Within DFT-PBEsol, cubic intermetallic SrPd4In [F-43m, no. 216] is found to have an E_f of -0.5 eV/atom.
Within BEEF-vdW, half-Heusler ScPtSn is found to have a N(E) within ~0.2 eV of EF of 0.948 states/eV per atom and a ⟨vF⟩ of 3.325 10⁵ m/s.